DFT results

S on O's site next to a vacancy of O in alpha-quartz SiO2 in P3221 (net spin 1 μB at charge +1 and 0 μB at charge 0, in a metastable form at charge 0) was studied in DD-r2SCAN (remark: one charge is never the lowest (negative U)), where its transition level ε(+/0) measured from the VBM equals 6.78 eV and its transition level ε(+/0) measured down from the CBM equals 3.80 eV.

Ru at an interstitial site (Ru_i) in argutite (GeO2) was studied in r2SCAN with HSE06 band edges + a polaron self-interaction correction (remark: a lower state may be missing; less sure for a partly filled d or f shell; the host's gap may be too narrow), where its transition level ε(2+/+) measured from the VBM equals 3.43 eV and its transition level ε(2+/+) measured down from the CBM equals 0.32 eV.

Au at an interstitial site (Au_i) in bixbyite In2O3 was studied in G0W0@r2SCAN + r2SCAN relaxation energies (remark: a lower state may be missing; spin-orbit coupling matters here, and is left out; less sure for a partly filled d or f shell; the host's gap may be too narrow; not converged with the cell's size; not checked against measurements), where its transition level ε(2+/+) measured from the VBM equals 0.83 eV.

An Y-on-Sn substitution (Y_Sn) in α-SnO in P4/nmm, #129 was studied in r2SCAN+rVV10 with HSE06 band edges + a hydrogenic model with r2SCAN's band mass (remark: an unsure finite-size correction; this method missed its lab check), where its transition level ε(+/0) measured from the VBM equals 0.26 eV and its transition level ε(+/0) measured down from the CBM equals 0.01 eV.

K adsorbed on free-standing single-layer 2H-WSe2 was studied in r2SCAN+rVV10 (remark: a shallow level, mostly set by the cell's size; depends on the cell's size; such values missed their lab check), where its transition level ε(+/0) measured from the VBM equals 1.35 eV, its transition level ε(+/0) measured down from the CBM equals 0.35 eV and its ε(+1/0) − E_vac equals -3.99 eV.

Se-site Cl in free-standing 1T-HfSe2 single layer was studied in dielectric-dependent range-separated hybrid r2SCAN (remark: a shallow level, mostly set by the cell's size; depends on the cell's size; such values missed their lab check), where its transition level ε(+/0) measured from the VBM equals 1.49 eV, its transition level ε(+/0) measured down from the CBM equals 0.56 eV and its ε(+1/0) − E_vac equals -5.00 eV.

Cl at an interstitial site (Cl_i) in InAl7N8 in Cm, #8 (chemically ordered alloy) was studied in DD-RSH-CAM (remark: a lower state may be missing; not converged with the cell's size; a charge may not be stable; this method missed its lab check), where its transition level ε(+/0) measured from the VBM equals 3.55 eV, its transition level ε(+/0) measured down from the CBM equals 1.68 eV, its transition level ε(0/-) measured from the VBM equals 3.72 eV and its transition level ε(0/-) measured down from the CBM equals 1.50 eV.

A Cl-on-As substitution (Cl_As) in In3AlAs4 in P-43m, #215 (chemically ordered alloy) was studied in DD-RSH-CAM (remark: spin-orbit coupling matters here, and is left out), where its transition level ε(2+/0) measured from the VBM equals 0.94 eV and its transition level ε(2+/0) measured down from the CBM equals 0.22 eV.

Bi adatom on a freestanding 1T-phase ZrS2 monolayer was studied in r2SCAN+rVV10 + SOC (remark: such values missed their lab check), where its transition level ε(0/-) measured from the VBM equals 1.82 eV, its transition level ε(0/-) measured down from the CBM equals -0.33 eV and its ε(0/-1) − E_vac equals -4.94 eV.

Zn on Sb's site in orthorhombic Sb2Se3 in Pnma (on the 4c site with 6 Se neighbours at a mean 2.95 Å) was studied in r2SCAN+rVV10 with HSE06 band edges (remark: this method missed its lab check), where its transition level ε(+/-) measured from the VBM equals 0.35 eV and its transition level ε(+/-) measured down from the CBM equals 1.06 eV.

Within dielectric-dependent range-separated hybrid r2SCAN, Sn-site Ag in free-standing 1T-SnS2 single layer (remark: such values missed their lab check) is found to have a transition level ε(0/-) measured from the VBM of 1.95 eV, a transition level ε(0/-) measured down from the CBM of 1.64 eV, an ε(0/-1) − E_vac of -6.08 eV, a transition level ε(-/2-) measured from the VBM of 3.14 eV, a transition level ε(-/2-) measured down from the CBM of 0.45 eV and an ε(-1/-2) − E_vac of -4.89 eV.

Within r2SCAN with HSE06 band edges, a Nb-on-Zr substitution (Nb_Zr) in ferroelectric orthorhombic ZrO2 (remark: less sure for a partly filled d or f shell; the host's gap may be too narrow; this method missed its lab check) is found to have a transition level ε(+/0) measured from the VBM of 3.99 eV, a transition level ε(+/0) measured down from the CBM of 1.50 eV, a transition level ε(0/-) measured from the VBM of 4.37 eV and a transition level ε(0/-) measured down from the CBM of 1.13 eV.

Ni at an interstitial site (Ni_i) in YAl3N4 in Cm, #8 (chemically ordered alloy) was studied in r2SCAN with HSE06 band edges (remark: a lower state may be missing; less sure for a partly filled d or f shell; an unsure finite-size correction; the carriers may be the host's own; a charge may not be stable; the host's gap may be too narrow), where its transition level ε(3+/2+) measured from the VBM equals 0.32 eV and its transition level ε(3+/2+) measured down from the CBM equals 3.39 eV.

Within HSE06 hybrid DFT, a Si-on-O substitution (Si_O) in ZnO (remark: the host's gap may be too narrow) is found to have a transition level ε(4+/2+) measured from the VBM of 1.72 eV and a transition level ε(4+/2+) measured down from the CBM of 0.83 eV.

interstitial O in amorphous In-Ga-Zn oxide (In:Ga:Zn = 5:1:6) (at a site where it rests at charge 0 as a peroxide ion, with O bonded to Zn at 2.04 Å, In at 2.22 Å, and O bonded to In at 2.36 Å, In at 2.44 Å, In at 2.47 Å) was studied in r2SCAN meta-GGA (remark: a learned potential made the glass; not checked against measurements, and a related check on crystals missed; one site in one model; includes a lasting rearrangement of the glass), where its transition level ε(0/2-) measured from the VBM equals 0.55 eV.

Within HSE06 hybrid DFT, Ga on Ca's site in CaF2 in Fm-3m (remark: the host's gap may be too narrow; this method missed its lab check) is found to have a transition level ε(+/-) measured from the VBM of 5.88 eV and a transition level ε(+/-) measured down from the CBM of 3.57 eV.

Sn on Al's site in Al7BN8 in Cm (an ordered alloy, on the 4b site with 4 N neighbours at a mean 1.90 Å) was studied in DD-RSH-CAM (remark: a charge may not be stable; this method missed its lab check), where its transition level ε(+/0) measured from the VBM equals 4.40 eV, its transition level ε(+/0) measured down from the CBM equals 1.52 eV, its transition level ε(0/-) measured from the VBM equals 4.48 eV and its transition level ε(0/-) measured down from the CBM equals 1.44 eV.

A Br-on-Te substitution (Br_Te) in rhombohedral GeTe was studied in r2SCAN+rVV10 with HSE06 band edges + a hydrogenic model with r2SCAN's band mass (remark: spin-orbit coupling matters here, and is left out; this method missed its lab check), where its transition level ε(+/0) measured from the VBM equals 0.72 eV and its transition level ε(+/0) measured down from the CBM equals 0.00 eV.

Interstitial N (N_i) in GaN (total magnetization (μB): 1 for q = +2, 2 for q = +1) was studied in DD-r2SCAN, where its transition level ε(2+/+) measured from the VBM equals 0.44 eV and its transition level ε(2+/+) measured down from the CBM equals 3.25 eV.

Within HSE06 hybrid DFT, an oxygen divacancy (V_O–V_O) in monoclinic HfO2 (most stable geometry for each charge state) (remark: the pair may not be bound; its two charges lie on unlike sites or axes; not checked against measurements) is found to have a transition level ε(4+/3+) measured from the VBM of 3.16 eV.

Within DD-RSH-CAM + a hydrogenic model with r2SCAN's band mass, an Au-on-C substitution (Au_C) in 3C-SiC (remark: spin-orbit coupling matters here, and is left out; less sure for a partly filled d or f shell) is found to have a transition level ε(+/0) measured from the VBM of 2.40 eV and a transition level ε(+/0) measured down from the CBM of 0.04 eV.

Within rev-vdW-DF2, C on Se's site in free-standing monolayer 1T-SnSe2 (remark: depends on the cell's size; the same atoms are lower as another defect; such values missed their lab check) is found to have a transition level ε(0/-) measured from the VBM of 1.59 eV, a transition level ε(0/-) measured down from the CBM of -0.87 eV and an ε(0/-1) − E_vac of -4.59 eV.

Within r2SCAN meta-GGA, an added Co atom in a-Al2O3 (mean over the most stable site of each cell) (remark: not checked against measurements; a learned potential made the glass; an electronic state is unsure; inside a band) is found to have a transition level ε(3+/2+) measured from the VBM of -0.13 eV.

Within HSE06 hybrid DFT, a vacancy on an outer site of N in free-standing monolayer MoSi2N4 (remark: such values missed their lab check) is found to have a transition level ε(+/0) measured from the VBM of 0.64 eV, a transition level ε(+/0) measured down from the CBM of 1.64 eV, an ε(+1/0) − E_vac of -5.16 eV, a transition level ε(0/-) measured from the VBM of 1.58 eV, a transition level ε(0/-) measured down from the CBM of 0.70 eV and an ε(0/-1) − E_vac of -4.21 eV.